Computed values

## the aqueous cleavage of the Zn-O bond of Zn(OH)(H2O)2-OZn(OH)(H2O)2 (a cluster model of an oxide of In, Ga, Zn or Sn, such as IGZO or ITO) by H2SO4, 3 further explicit waters, etchant at 1 mol/L, its parts already together, a path on which the metal first binds the new group
ωB97M-V/C-PCM//B3LYP-D4 results
remark: this method missed its lab check; includes the metal's uptake of water; the metal may hold too few waters; forms with a further bridge, which can be much lower, were left out
reactant-complex free energy at 25 °C, referenced to the free reactants: -123.6 kJ/mol
Gibbs free energy of the first transition state (Zn-O bond formation) relative to the separated reactants at 25 °C: -117.6 kJ/mol
relative free energy of the pre-cleavage intermediate carrying a new non-aqua ligand on the metal (25 °C, sum of isolated reactants set to zero): -141.7 kJ/mol
G_rel of transition state 2 (H transfer and Zn–O bond rupture, 25 °C, zero at the isolated reactants): -105.7 kJ/mol
ΔG of the product complex vs. separated reactants (25 °C): -111.0 kJ/mol

## gas-phase ion-pair formation e⁻ + Fe(C4H6)(CO) → Fe(CO)⁻ + 1,3-C4H6⁺ + e⁻, ligand: butadiene
ωB97M-V//ωB97X-D3(BJ) results
remark: not checked against measurements; spin-contaminated
thermodynamic energy threshold E_thr at 0 K: 10.12 eV

## polar orthorhombic (Pca21) Hf0.5Zr0.5O2 with La on 6.25% of the cation sites and F on 3.12% of the anion sites, stress-free, one quasi-random Hf15Zr15La2O62F2 cell, single domain, axis 1 the long one and 3 along the polarization as counted from fluorite
r2SCAN+rVV10 results
frozen-ion piezoelectric constant e33: 0.60 C m⁻²
relaxed-ion minus clamped-ion piezoelectric constant e33: -2.15 C m⁻²
clamped-ion elastic constant C33: 425 GPa

## butanal adsorbed on amorphous SiO2 with 2.1 OSiMe3 and 2.1 OH per nm², coverage 0.69 per nm², intact
r2SCAN+rVV10 results
remark: one small patch, and a learned potential made the glass; the surface is metastable, as it has a lower form; at best metastable, as a reacted form is lower in r2SCAN+rVV10
E_def(surface): 0.24 eV
adsorbate strain energy (distortion/interaction analysis): 0.04 eV
interaction energy of the deformed adsorbate and surface: -1.00 eV
nonlocal vdW term of the adsorption energy: -0.41 eV

## rebonded SB steps on clean Si(001)-(2×1), reaction SnH4(g) → SnH3* + H* (dissociative adsorption) at two neighbouring rebonded atoms at a step's foot (bare Si and bare Si), 4.73 nm² cell
r2SCAN+rVV10 results
remark: a structure isn't fully relaxed; the steps were kept buckled, though a level form with spins is lower in some methods
Sn–Si distance for the bond formed in the reaction, in the product: 2.57 angstrom
H–Si distance for the bond formed in the reaction, in the product: 1.49 angstrom

## a-InGaO (In:Ga = 1:2), In atom (bonded to 5 O; 3.35 Å from the defect) at an O vacancy holding one H (charge +1; as H on metal; the missing O was bonded to 4 In; nearest metals In at 2.1 Å, In at 2.2 Å, In at 2.3 Å, Ga at 3.3 Å and In at 3.6 Å)
DFT-r2SCAN results
remark: such values missed their lab check, which had only other elements; a learned potential made the glass
indium-115 quadrupolar coupling C_Q: -180 MHz
electric field gradient asymmetry parameter: 0.82

## trimolybdenum silicide [Pm-3n, no. 223], one O atom captured by the Mo monovacancy, O next to 1 Si and 2 Mo, including the vacancy's formation, O taken from O2 gas, removed Mo referred to the pure element
RPBE on rescaled r2SCAN geometries results
remark: not checked against measurements
dissolution energy neglecting zero-point vibrations: 1.01 eV
zero-point-corrected dissolution energy (zero-point term from r²SCAN): 1.04 eV

## GaN(0001) with an overlayer of Al2O3, mean line of the regular O atoms inside the amorphous Al2O3 in a stack
r2SCAN ΔSCF on HSE06 geometries results
remark: one small model of the interface; the glass has partly ordered
oxygen 1s core-electron binding energy (ref. GaN VBM, single-line experimental calibration): 530.07 eV

## gas-phase abstraction Si(CH3)3(N(CH3)2) + OH → Si(CH2)(CH3)2(N(CH3)2) + H2O
transition-state theory with Eckart tunneling on ωB97M-V//ωB97X-D3(BJ) results
log₁₀[k∞(100 °C)/(cm³ molec⁻¹ s⁻¹)]: -13.2
log₁₀[k∞(200 °C)/(cm³ molec⁻¹ s⁻¹)]: -13.2
log₁₀[k∞(300 °C)/(cm³ molec⁻¹ s⁻¹)]: -13.2
log₁₀[k∞(400 °C)/(cm³ molec⁻¹ s⁻¹)]: -13.2

## gas-phase dissociative ionization e⁻ + Ge(vinyl) → Ge + C2H3⁺ + 2 e⁻
CCSD(T)//ωB97X-D3(BJ) results
remark: not checked against measurements; an atom's spin-orbit lowering may be too small
thermodynamic energy threshold E_thr at 0 K: 11.61 eV

## a-InGaZnO4 with OH coverage of 6.9 nm⁻², surface O atom (bonded to H and Ga, and to Ga of the adsorbate; donating an H bond to O; 0.2 Å below the adsorbate-free surface's top heavy atom) beside intact adsorbed GaCl3, coverage 0.86 per nm²
r2SCAN+rVV10 results
remark: one small patch, and a learned potential made the glass; the surface is metastable, as it has a lower form; at best metastable, as a reacted form is lower
bond distance R(O–H): 1.01 angstrom
bond distance R(O–Ga): 1.85 angstrom
surface–adsorbate O–Ga bond length: 1.89 angstrom
r(H···O) as hydrogen-bond donor: 1.64 angstrom

## α-alumina, germanium on the aluminum site next to hydrogen in an interstitial position, charge +1, spin 1/2, about C1 symmetry, nucleus: O with 3 Al at 1.84 to 1.96 Å and 1 Ge at 1.94 Å, 1.94 Å from the atom with the most spin
r2SCAN on HSE06 geometries results
remark: this charge is never the stable one
e²qQ/h for ¹⁷O: 2.87 MHz
integrated spin magnetization in the atom's Voronoi volume: 0.124 electrons

## wurtzite gallium nitride, boron on the gallium site next to magnesium on the gallium site, charge -1, atom: Mg with 4 N at 2.02 to 2.09 Å, part of the defect
DFT-r2SCAN results
Mg Bader charge q (ground state): 1.62 e

## amorphous indium gallium zinc oxide with an atomic ratio of In:Ga:Zn = 2:1:1, O atom (bonded to 2 In and 1 Ga; 3.79 Å from the defect) at an O vacancy holding one H (charge +1; as H on metal; the missing O was bonded to 4 In; nearest metals In at 2.0 Å, In at 2.3 Å, In at 2.5 Å, In at 2.7 Å and In at 3.6 Å)
LAK on r2SCAN geometries results
remark: such values missed their lab check; a learned potential made the glass
oxygen-17 quadrupolar coupling C_Q: 3.28 MHz

## electron-induced dipolar dissociation of gaseous CH2FBr into Br⁻ and CH2F⁺
r2SCAN-D4//ωB97X-D3(BJ) results
remark: not checked against measurements
thermodynamic energy threshold E_thr at 0 K: 8.77 eV

## ordered Hf0.5Zr0.5O2 [Pc, no. 7], silver on the hafnium site, polar orthorhombic phase, Hf and Zr in alternate (001) planes, charge -3, atom: Zr with 7 O at 1.99 to 2.35 Å, 3.6 Å from the defect
PBEsol ΔSCF on r2SCAN geometries results
remark: such values missed their lab check, which had only other elements
change in zirconium 3d binding energy from its perfect-crystal value: -0.69 eV

## reaction of H3PO4 with the SiF2O(SiH2O)2 ring (a cluster representing strained SiO2) in water that breaks the Si–O bond of SiF2-O, 3 further explicit waters, etchant at 1 mol/L, associative path
ωB97M-V/SMD//B3LYP-D4 results
remark: this method missed its lab check
Eel(product complex) − Eel(separated reactants): -40.9 kJ/mol

## a 5-atom Au cluster on W(110), lowest flat-lying form
r2SCAN+rVV10 results
shortest Au-Au distance in the cluster: 2.86 angstrom
d_min to surface W: 2.66 angstrom
net Bader charge of the cluster: -2.48 e
total Hirshfeld spin moment of the cluster: 0.0 Bohr magnetons
cluster–substrate binding energy excluding the relaxation of the detached cluster (positive = bound): 14.31 eV

## CHCHCH adsorbed on Mo(110)
r2SCAN+rVV10//rev-vdW-DF2 results
remark: the same calculation in rev-vdW-DF2 missed its lab check
E_f (vs. CH4(g), H2(g)): 1.92 eV

## the gas-phase ion-pair formation e⁻ + Rh(C5Me5)(CO) → Rh(CO)⁻ + C5Me5⁺ + e⁻
PBE0-D3(BJ)//ωB97X-D3(BJ) results
remark: not checked against measurements; a ground state's spin is unsure
thermodynamic energy threshold E_thr at 0 K: 8.36 eV

## cluster of 2 Cu atoms on Pt(111), lowest form found, unreacted with the surface
r2SCAN+rVV10 results
remark: this method missed its lab check; the program warned about an electronic state
binding energy per atom relative to isolated adatoms (positive = bound): 0.04 eV
energy to remove one atom from the cluster as an isolated adatom: 0.09 eV
formation energy per metal atom (reference: bulk metal): 0.36 eV
E_bind per atom, free-atom reference (positive = stable): 3.77 eV

## Na + Ta system (two neutral atoms in free space), lowest electronic state found, head-on collision, by centre-of-mass energy
scalar-relativistic Hartree-Fock results
remark: not checked against measurements
r_min at 300 eV: 0.738 angstrom
r_min at 1000 eV: 0.525 angstrom
r_min at 3000 eV: 0.3603 angstrom

## dissociation step SiH3N(CH3)2(ad) → N(CH3)2(ad) + SiH3(ad) on Ni/Si-terminated NiSi(111) precovered with 2.6 × 10¹⁴ Si atoms/cm², 1.16 nm² cell
harmonic transition-state theory on RPBE//rev-vdW-DF2 results
remark: may be too fast, as any rise to the separated fragments isn't counted; the reactant is unbound in this method, so this means little
log10 of the forward rate constant in s⁻¹ at 200 °C: 8.6
log10 of the forward rate constant in s⁻¹ at 300 °C: 9.2
log10 of the forward rate constant in s⁻¹ at 400 °C: 9.7

## gaseous AsCl2(SMe), name: dichloro(methanethiolato)arsine
ωB97X-D3(BJ) results
Hirshfeld charge of the arsenic atom: 0.30 e
Hirshfeld charge on each Cl atom: -0.13 e
Hirshfeld charge on the methanethiolato ligand: -0.04 e

## phosphosilicate glass (PSG) with P:Si = 1:8 (Si32P4O74 model), reaction P=O + H2O → P(OH)-OH of one molecule with one P=O bond, at one 1.45 Å bond picked as typical, with the attacked P bonded to O at 1.45, O at 1.57, O at 1.57 and O at 1.58 Å, and the double bond's O to 1 P, in the product
r2SCAN+rVV10 results
remark: the glass is a bond-switching model
distance from the attacked P to the double bond's O: 1.68 Å
internuclear distance r between the attacked phosphorus and the oxygen of the attacking molecule: 1.60 angstrom
interatomic distance between the reacting molecule's O and the migrating H: 3.10 angstrom
distance from the double bond's O to the transferred H: 0.96 Å

## the gas-phase dissociation MgCl(SMe)⁺ → MgCl + SMe⁺
ωB97M-V//ωB97X-D3(BJ) results
remark: not checked against measurements
dissociation energy at 0 K: 3.62 eV

## hcp Ru(0001) / about 15 Å of melt-quenched TiN / hcp Ru(0001) junction, the lowest in energy of 3 small samples, listed from the bottom up, close-packed rows parallel
DFT-r2SCAN results
remark: a learned potential made the glass
average Bader charge of Ti atoms in the interlayer: 1.73 e
average Bader charge of N atoms in the interlayer: -1.68 e

## amorphous Ta2O5 with 4.7×10¹⁴ OH/cm², reaction pyridine → C5H5N(H)* (in which the surface's O-H bond parts, with what it took from the surface in brackets), 1.27 nm² cell
r2SCAN+rVV10 results
remark: this method missed its lab check on barriers; from a constrained structure, not a true saddle; one patch of a glass that a learned potential made; the slab has a lower form
ETS − EIS, with the adsorbed state as initial state (IS): 0.28 eV
transition-state level, with the zero of energy at the separated reactants: -1.17 eV

## F⁻-induced Ti–O bond scission in the TiO2 model cluster Ti(OH)2F-OTi(OH)3 in water, 3 further explicit waters, etchant at 1 mol/L, a path on which the metal first binds the new group
LC-ωPBE-D3(BJ)/SMD//B3LYP-D4 results
remark: this method missed its lab check; the change with temperature is unreliable; the metal has fewer neighbors than in many solids, so may react far more easily than its film; the metal may hold too few waters; ωB97M-V's barriers on metals are below measured ones; forms with a further bridge, which can be much lower, were left out
log10 of the reaction rate per bond in 1/s from the Eyring equation at 80 °C with 1 M etchant: 6.3

## amorphous Ga-Zn oxide (Ga:Zn = 1:1), O atom (bonded to 1 Ga and 2 Zn; 2.80 Å from the defect) at an O vacancy holding one H (charge +1; as H on metal; the missing O was bonded to 2 Ga and 2 Zn; nearest metals Zn at 1.6 Å, Zn at 1.9 Å, Ga at 3.1 Å, Zn at 3.1 Å and Ga at 3.2 Å)
HSE06 on r2SCAN geometries results
remark: such values missed their lab check; a learned potential made the glass; includes a lasting rearrangement of the glass
oxygen-17 quadrupolar coupling C_Q: 5.87 MHz

## gas-phase dissociation CH2(SiMe3)2 → (CH3)3SiCH2Si(CH2)(CH3)2 + H, parent molecule: bis(trimethylsilyl)methane
PBE0-D3(BJ)//ωB97X-D3(BJ) results
remark: not checked against measurements
bond cleavage energy at 0 K: 4.16 eV

## SiICH3* → CH3* + SiI* on Si-terminated PtSi(011) (b < a < c)
harmonic transition-state theory on rev-vdW-DF2 results
remark: this method missed its lab check on barriers
log10 of the forward rate constant in s⁻¹ at 200 °C: 0.7
log10 of the forward rate constant in s⁻¹ at 300 °C: 2.8
log10 of the forward rate constant in s⁻¹ at 400 °C: 4.3
log10 of the reverse rate constant in s⁻¹ at 300 °C, per site at unit coverages: -1.5